First-principles data

| crystal | symmetry | system | functional | result |
|---|---|---|---|---|
| zinc-blende Si0.5Ge0.5 | - | -2.25% equibiaxial strain in (001) | r2SCAN | strain energy per atom 11.87 meV per atom; average in-plane stress (σ_xx + σ_yy)/2 (tensile > 0) -3.930 GPa |
| CsRbO | F-43m | -1% biaxial strain in the (001) plane | PBEsol | strain energy per atom 1.413 meV per atom; average in-plane stress (σ_xx + σ_yy)/2 (tensile > 0) -0.744 GPa |
| Ga3PAs2 | No. 156 | biaxially strained by +1.5% in the (0001) plane, cell otherwise fixed | GFN1-xTB (tight binding) | strain energy per atom 4.666 meV per atom; average in-plane stress (σ_xx + σ_yy)/2 (tensile > 0) 2.037 GPa |
| In2CuGeO6 | No. 187 | -1.5% equibiaxial strain in (11-20) | CHGNet 0.3.0 (machine-learned potential) | strain energy per atom -1.773 meV per atom; average in-plane stress (σ_xx + σ_yy)/2 (tensile > 0) -0.822 GPa |
| 4H-silicon carbide | - | +0.75% equibiaxial strain in (0001) | PET-OMat-S (machine-learned potential) | strain energy per atom 2.099 meV per atom; average in-plane stress (σ_xx + σ_yy)/2 (tensile > 0) 4.203 GPa |
| Ru2CoNiAl4 | Cmmm | -1% biaxial strain in the (001) plane | MACE-MPA-0 (machine-learned potential) | strain energy per atom 2.798 meV per atom; average in-plane stress (σ_xx + σ_yy)/2 (tensile > 0) -3.525 GPa |
| monoclinic rubidium tantalate | No. 12 | uniaxial strain ∥ [010]: +3.6% | PBEsol | strain energy per atom 8.088 meV per atom; σ (uniaxial, tension positive) 4.451 GPa |
| Sn3Se2Te | I4/mmm | +2% biaxial strain in the (100) plane, other dimensions held | PET-MAD-S 1.6 (machine-learned potential) | strain energy per atom 7.107 meV per atom; average in-plane stress (σ_xx + σ_yy)/2 (tensile > 0) 1.891 GPa |
| Fe3CoNi8 | P2/m | +1.5% uniaxial strain along [001] | MACE-MPA-0 (machine-learned potential) | strain energy per atom 1.748 meV per atom; σ (uniaxial, tension positive) 3.300 GPa |
| ordered Cd0.5Hg0.5S0.5Te0.5 | No. 25 | -1% equibiaxial strain in (001) | Stillinger-Weber (force field) | strain energy per atom 1.103 meV per atom; average in-plane stress (σ_xx + σ_yy)/2 (tensile > 0) -0.613 GPa |
| ordered Hf0.75Zr0.25O2 | No. 38 | +0.75% equibiaxial strain in (010) | PBEsol | strain energy per atom 0.997 meV per atom; average in-plane stress (σ_xx + σ_yy)/2 (tensile > 0) 2.233 GPa |
| ordered KBr0.5I0.5 | No. 123 | +6.75% shear deformation between [100] and [001] | PBE | strain energy per atom 0.906 meV per atom; shear stress τ 0.121 GPa |